Crystal  Symmetry  System  Functional  Result  measured
Ba₂Mg₃O₅  C2/m  -  r2SCAN  magnetization M 0.00 μ_B/atom  -
SrCu2F6  C2/c  -  r²SCAN+rVV10  density 4.67 g/cm³; energy relative to competing phases 9 meV atom⁻¹; crystal binding energy relative to isolated atoms 4.39 eV atom⁻¹  -
Mn₂B₅  P6₃/mmc  -  PBEsol  formation energy per atom -0.36 eV atom⁻¹  -
MnPo₂  P-3m1  -  r2SCAN  magnetocrystalline anisotropy field from self-consistent r2SCAN calculations 93.4 T; dimensionless magnetic hardness calculated self-consistently with r²SCAN 10.47; theoretical maximum BH product from self-consistent r2SCAN calculations 36 kJ/m³; r2SCAN saturation magnetization μ_0M_s 0.43 T  -
La2Fe2GaGe2Si  P1  -  r2SCAN  formation energy per atom -0.59 eV atom⁻¹  -
tetraboron carbide (B₄C)  Cmc2₁  -  r2SCAN  shear elastic modulus 205 GPa; Young's modulus E 481 GPa  B4C (R-3m): shear modulus = 190 GPa (300 K), Young's modulus = 441 GPa (ceramic, hot pressed)
CrNb₅O₆  P4/mmm  double counting: following, bands: r2scan, kelvin: 600  r²SCAN+DMFT at 600 K, paramagnetic  paramagnetic DMFT band gap 0.0 eV; largest persistent on-site moment along one axis in the paramagnetic DMFT solution 1.91 Bohr magnetons; highest DMFT-calculated instantaneous local moment along the quantization axis 2.41 Bohr magnetons  -
tungsten hemiboride (W₂B)  I4/mcm  -  PBEsol  calculated band-gap energy 0.00 eV  band gap = 0 eV (a metal, no gap)